First-principles data

1. BeZn<sub>3</sub>O<sub>4</sub> (No. 115): PBEsol mean electron effective mass 0.23 m_e